First-principles data

Formula; Symmetry; Case; Functional; Result; expt.
SrPd2Ga; R-3m; -; DFT (r2SCAN); "calculated density 6.992 g/cc; mean distance to the closest neighbouring atom 2.723 Å; lattice parameter a 4.380 Å; unit-cell parameter c 15.88 Å; mean distance d_avg of the 6 nearest atoms from the Ga site 2.579 Å"; -
InAlGa2As4; Amm2; -; DFT (PBEsol); average volume per atom 24.0 Å3/atom; -
NiRuW2; P4/mmm, no. 123; -; DFT (r2SCAN); average volume per atom 13.9 Å3/atom; -
SnGaAgO4; I-4, no. 82; -; DFT (r2SCAN); "calculated density 5.243 g/cc; mean distance to the closest neighbouring atom 1.933 Å; lattice parameter a 5.156 Å; unit-cell parameter c 8.586 Å; mean distance d_avg of the 4 nearest atoms from the Ga site 1.840 Å"; -
Rh3Pt; Pm-3m; -; WC; average volume per atom 14.0 Å3/atom; -
MoZr5N6; P-3m1, no. 164; -; PBEsol+DMFT; "maximum long-time d-shell magnetic moment in the paramagnetic phase 0.344 μB; instantaneous d-shell moment (maximum over sites) 1.716 μB; mass enhancement m*/m 1.147"; -
ZrO2; P42/nmc, no. 137; -; DD-RSH-CAM; calculated band gap 6.63 eV; band gap = 5.8 eV (tetragonal)
α-Bi2O3; -; +0.8% isotropic strain within the (001) plane; DFT (r2SCAN); "lowest q = 0 optical phonon frequency ν_opt (minus sign if imaginary) 36.44 cm^-1; average ε∞ 5.846; n∞ (orientational average) 2.418"; unstrained Bi2O3 (monoclinic, P21/c): refractive index = 2.45 (at 589 nm, only one index listed)
Ca3SeC3; P-6m2, no. 187; -0.75% uniaxial deformation along [0001]; SG4; lowest q = 0 optical phonon frequency ν_opt (minus sign if imaginary) 80.59 cm^-1; -
Sn2GeSi; R3m; -; TASK; electron effective mass 0.03 m_e; -
IrCe; P63/mmc, no. 194; -; PET-OMat-S (machine-learned potential); B0 112 GPa; -
ThAgLiK2O4; Cm, no. 8; -; MACE-MPA-0 (machine-learned potential); average volume per atom 17.5 Å3/atom; -